DFT results

We ran DD-PBE0 on HSE06 geometries on Cr on Ga's site in wurtzite GaN (P63mc) (charge +1, spin 1, about C3v symmetry, nucleus: Ga with 4 N at 1.94 to 1.95 Å, 5.52 Å from the atom with the most spin, mean of 3 alike) (remark: the sign means little, as η is near 1) and found that its ⁶⁹Ga quadrupole coupling constant is 2.85 MHz.
We ran DFT-r2SCAN on S_Cu at the unstable stacking fault along the 1/2[1-10] slip path on (110) in cubic Cu (#225) (remark: not checked against measurements) and found that its segregation energy at the site closest to the fault plane (negative = bound) is -0.808 eV.
We ran B2GP-PLYP-D3(BJ)//ωB97X-D3(BJ) on gaseous Ru(EtCp)Et(CO)2 (name: dicarbonyl(ethyl)(ethylcyclopentadienyl)ruthenium) (remark: not checked against measurements) and found that its adiabatic ionization energy is 7.62 eV, its adiabatic EA is 0.11 eV and its first VDE of the corresponding monoanion is 0.98 eV.
When Sr_{Ga} in GaAs (defect charge -1, Sr relaxes away from the ideal site) is calculated with DFT-r2SCAN (remark: rough, as an atom is too loosely held to be harmonic), the spring constant for stretching between strontium and each of the 3 closest arsenic atoms adjacent to it or to its initial position is 5.0 eV/Å² and the stretching constant k(Sr–As) for the 4th nearest As among atoms neighboring Sr or its starting site is 5.0 eV/Å².
When CH2CNHC* → CH2CNC* + H* on Rh(111) is calculated with optB88-vdW//rev-vdW-DF2 (remark: the same calculation in rev-vdW-DF2 missed its lab check), the forward activation barrier from the adsorbed reactant is 1.33 eV.
We ran r²SCAN+rVV10//rev-vdW-DF2 on N2H4 adsorbed on the Ru(0001) surface with 1.3 preadsorbed EtCp ligands per nm² (cell cross-section 1.59 nm^2) (remark: the same calculation in rev-vdW-DF2 missed its lab check on clean surfaces) and found that its E_ads (negative if bound) is -1.62 eV.
When an O atom (bonded to 1 In, 1 Ga and 1 Zn; 2.72 Å from the defect) at interstitial H (charge -1; as a hydroxyl; nearest metals Ga at 2.4 Å, Zn at 2.6 Å, In at 2.8 Å, Zn at 3.3 Å and Zn at 3.4 Å) in amorphous InGaZnO4 of low density (4.75 g/cm³) is calculated with HSE06 on r²SCAN geometries (remark: such values missed their lab check; a learned potential made the glass; metals trap two of the electrons, and in HSE06 such forms are almost never as stable as charge +1; includes a lasting rearrangement of the glass), the ¹⁷O quadrupolar coupling constant C_Q is 5.53 MHz.
We ran r²SCAN+rVV10 on a shorted metal-ferroelectric-metal structure of Pca2_1 Hf0.5Zr0.5O2(111) with Ru(0001) as top and bottom electrodes (6 cation planes thick, ordered alloy, hcp Ru strained to fit the film, abrupt single-domain model, polarization counted from cubic fluorite, with 1 O removed for each outermost cation at its top interface, polarized toward the top interface, at the interface that the polarization points away from) (remark: not checked against measurements) and found that its surface density of contacts between the film's O and the electrode's Ru is 11.0 per nm², its shortest contact distance between film O and electrode Ru atoms is 1.99 angstrom, its mean contact distance between the film's oxygen and the electrode's ruthenium atoms is 2.19 angstrom, its surface density of contacts between the film's Zr and the electrode's Ru is 17.7 per nm², its shortest contact distance between film Zr and electrode Ru atoms is 2.93 angstrom and its mean contact distance between the film's zirconium and the electrode's ruthenium atoms is 3.42 angstrom.
When Au_{i} in corundum (Al2O3) (spin magnetic moments of 0 and 1 μB in charge states +5 and +4, respectively) is calculated with DFT-r2SCAN (remark: the same atoms are lower as another defect; one charge is never the lowest (negative U); an unsure charge correction; one charge would lose its carrier to a band; from an extrapolated curve; such values missed their lab check), the E_rel (q = +5, from the q = +4 geometry) is 1.14 eV and the Huang–Rhys factor in charge state +5, starting from the geometry of charge state +4 is 16.
When the etch step (*O)2Si(OH)2 + H2O(g) + H2O(g) → (*O)Si(OH)3 + *OH + H2O(g) (H2O breaking the Si-O back bond, with a second H2O as the proton's relay; once the site has reacted with 1 H2O) on noncrystalline SiO2 surface with 4.1 OH per 100 Å² (Si center with Si-O distances of 1.62, 1.63, 1.63 and 1.64 Å before reaction, 1.63 Å bond cleaved, 1.45 nm² simulation cell) is calculated with r²SCAN+rVV10 (remark: one patch of a glass that a learned potential made; one site of one small amorphous model; the surface is metastable, as it has a lower form; so low a frequency is only rough), the TS imag. freq. (lower limit) is 159 cm-1.
When O vacancy in the vicinity of the a-InGaZnO4/a-SiO2 interface (2-coordinated site (all Si) in amorphous SiO2, 3.0 Å away from interface 2) is calculated with HISS (remark: one site in one model; a metastable level in HSE06; the same calculation in HSE06 missed its lab check), the (+1/0) charge transition level above the VBM of amorphous InGaZnO4 is 3.16 eV.
We ran r²SCAN+rVV10 on substitutional C on the Sn site in freestanding 1T-SnS2 monolayer (remark: a further charge may be stable) and found that its equilibrium charge state at midgap is 0.00 e.
We ran r²SCAN+rVV10 on Ca/Nb co-substituted Pca2₁ ZrO2 (Ca on 3.12% of cation sites, Nb on 6.25% of cation sites) (zero pressure, one Zr29Nb2CaO64 SQS) and found that its mean Born dynamical charge of Nb is 6.27 e, its mean Born dynamical charge of Zr is 5.39 e, its mean Born dynamical charge of Ca is 2.59 e and its mean Born dynamical charge of O is -2.68 e.
When orthorhombic Y3ReB7 (#63) (r²SCAN geometry, a < c < b setting) is calculated with DFT-PBEsol, the ballistic-limit conductance per cross-sectional area, current crossing the (001) plane is 0.192 ×10¹⁵ S/m², the ballistic-limit conductance per cross-sectional area, current crossing the (100) plane is 0.239 ×10¹⁵ S/m², the ballistic-limit conductance per cross-sectional area, current crossing the (010) plane is 0.176 ×10¹⁵ S/m², the ballistic-limit conductance per cross-sectional area, current crossing the (110) plane is 0.238 ×10¹⁵ S/m², the ballistic-limit conductance per cross-sectional area, current crossing the (101) plane is 0.235 ×10¹⁵ S/m² and the ballistic-limit conductance per cross-sectional area, current crossing the (011) plane is 0.187 ×10¹⁵ S/m².
We ran RPBE//rev-vdW-DF2 on cyclo[CH(SiI3)CHCHCHCH]* ⟶ cyclo[CH(SiI2)CHCHCHCH]* + I* on Mo3Si(110) with Si termination and found that its forward activation barrier from the adsorbed reactant is 0.50 eV and its transition-state energy referenced to the vapor-phase reactant is -0.08 eV.
When an O atom (bonded to 3 Ga and 1 Zn; 2.94 Å from the defect) at an O vacancy holding one H (charge +1; as H on metal; the missing O was bonded to 2 Ga and 2 Zn; nearest metals Ga at 1.8 Å, Zn at 2.1 Å, Ga at 2.4 Å, Zn at 2.6 Å and Ga at 3.4 Å) in amorphous Ga-Zn oxide (Ga:Zn = 2:1) is calculated with LAK on r²SCAN geometries (remark: such values missed their lab check; a learned potential made the glass), the ¹⁷O quadrupolar coupling constant C_Q is -2.86 MHz.
When the elementary step Al(CH3)2* + RuCl4* → Al(CH3)2Cl* + RuCl3* on Al-terminated RuAl(100) is calculated with rev-vdW-DF2 (remark: this method missed its lab check), the activation barrier with respect to the separately adsorbed reactants is 0.15 eV.
When Ga–N bond oxidation in Ga(OH)2(H2O)-NH2 (GaN cluster model) by aqueous H2O2 (3 more waters included explicitly, 1 mol dm⁻³ etchant, oxidation proceeds stepwise) is calculated with PBE0-D3(BJ)/SMD//B3LYP-D4 (remark: this method missed its lab check; the change with temperature is unreliable; the metal has fewer neighbors than in many solids, so may react far more easily than its film; the metal may hold too few waters; ωB97M-V's barriers on metals are below measured ones), the per-bond log10 TST rate (rate in s⁻¹) for 1 M etchant at T = 80 °C is -10.7.
We ran ωB97X-D3(BJ) on the transition state of the gas-phase reaction Al(CH3)3 + Si(OH)(OSiH3)3 → Al(CH3)2(OH) + Si(CH3)(OSiH3)3 (singlet path; second reactant: a molecular model of a lone silanol; surface modeled: silica) and found that its absolute value of the imaginary frequency is 80 cm-1 and its Hirshfeld charge of the first reactant fragment is 0.22 e.
When wurtzite GaN with Mg on 18.8% of the cation sites and compensating vacancies on 6.25% of the N sites (stress-free, one quasi-random Ga39Mg9N45 cell) is calculated with DFT-HSE06 (remark: not checked against measurements), the a lattice parameter is 3.245 angstrom and the lattice constant c is 5.221 angstrom.
We ran RPBE//rev-vdW-DF2 on the CH2CC/Mo(110) adsorption system (remark: the same calculation in rev-vdW-DF2 missed its lab check) and found that its formation energy referenced to gas-phase CH4 and H2 is 3.28 eV.
When C_{i} in rutile SnO2 (#136) is calculated with DFT-r2SCAN, the QTAIM charge of the C atom with the defect in the +4 charge state is 2.31 e and the QTAIM charge of the C atom with the defect in the +2 charge state is 1.24 e.
When CH3C(CH)CH* on the Si-terminated hexagonal MoSi2(10-11) surface is calculated with rev-vdW-DF2, the Bader charge on the adsorbate (net) is -1.67 e, the adsorbate-induced work function change, one adsorbate per 1.07 nm² is -0.57 eV and the highest harmonic vibrational frequency of the adsorbate is 3027 cm-1.
We ran r²SCAN on r²SCAN+rVV10 geometries on a substrate-free HfO2 film with a thickness of 4 cation layers, cut parallel to the (101) plane of the polar Pca21 crystal (polarized along c, with F⁻ adsorbates on the positive surface and fluorine substituted for oxygen on the negative, each at a coverage of 1 per 36 Å²) (remark: not checked against measurements) and found that its surface energy σ (mean of both faces, relative to the crystal and free HF and H2O at 0 K) is 1.1 J/m2, its total energy referenced to the monoclinic (P21/c) bulk crystal and isolated HF and H2O at T = 0 K is 697.6 meV per cation, its energy of the uncleaved crystal above the bulk monoclinic phase (space group P21/c) is 61.7 meV per cation, its energy change ΔE on adding charges to the faces of the bare film by uptake of HF and loss of H2O (per pair, negative when favoured) is -3.755 eV and its ΔE_vac (P+ surface minus P− surface) is -0.70 eV.
When the elementary step SiF3CH3* → CH3* + SiF3* on NiSi(111) with mixed Ni/Si termination is calculated with r²SCAN+rVV10//rev-vdW-DF2 (remark: not checked against measurements), the reaction energy E_rxn, non-interacting separate adsorbates is -1.14 eV.
We ran r²SCAN-D4//ωB97X-D3(BJ) on gaseous Ir(O2CH) (name: (formato)iridium) (remark: the singlet is spin-contaminated, so the true gap may differ much; a ground state's spin is unsure) and found that its singlet–triplet electronic energy gap (E_S − E_T) is 0.05 eV.
When a missing zinc atom with 2 added H near the interface of amorphous Al2O3 on amorphous InGaZn4O7 (distance from interface 1 into the amorphous InGaZn4O7: 2.4 Å) is calculated with DFT-r2SCAN (remark: one site in one model; includes a wider rearrangement of the stack; not checked against measurements), the binding energy of 2 H relative to free atoms (positive = bound), in charge state 0 before and after is 10.50 eV, the binding energy of 2 H relative to free atoms (positive = bound), with the Fermi level at the valence band maximum of amorphous InGaZn4O7 is 10.00 eV, the total binding energy with respect to 2 isolated H atoms (positive = stable), Fermi level at the middle of the a-InGaZn4O7 band gap is 8.68 eV and the binding energy against dissociation into 2 free H atoms (positive = bound), at E_F = E_C of amorphous InGaZn4O7 is 7.36 eV.
We ran PBE0-D3(BJ) on the gas-phase reaction ZnH(NEtMe) → ZnH + NEtMe (remark: not checked against measurements) and found that its bond strength as the dissociation enthalpy at T = 298 K is 279.1 kJ/mol and its reaction entropy at 298 K and 1 bar is 162 J/(mol K).
We ran r²SCAN-D4//ωB97X-D3(BJ) on the electron-induced dipolar dissociation of gaseous GeI4 into I⁻ and GeI3⁺ (remark: not checked against measurements) and found that its thermochemical threshold E_th(0 K) is 6.83 eV.
When the gas-phase dissociative electron attachment e⁻ + ZnCl(dmae) → ZnCl⁻ + dmae (dmae: 2-dimethylaminoethoxo) is calculated with ωB97M-V//ωB97X-D3(BJ) (remark: not checked against measurements), the thermochemical threshold E_th(0 K) is 2.07 eV.
When cleavage of the WCl2(OH)–Cl bond in gas-phase WCl3(OH) is calculated with CCSD(T)//ωB97X-D3(BJ) (remark: not checked against measurements), the bond cleavage energy at 0 K is 3.68 eV.
When a single gas-phase pair of neutral He and Ar atoms (lowest potential curve found, separated-atom asymptote set to zero) is calculated with scalar-relativistic PBE0 (remark: the same calculation in r2SCAN missed its lab check on noble gases' repulsion below 80 eV), the interaction energy at a separation of 1.2 Å is 10.61 eV, the interaction energy at a separation of 1.3 Å is 7.653 eV, the interaction energy at a separation of 1.4 Å is 5.458 eV, the interaction energy at a separation of 1.5 Å is 3.855 eV, the interaction energy at a separation of 1.6 Å is 2.699 eV and the interaction energy at a separation of 1.8 Å is 1.295 eV.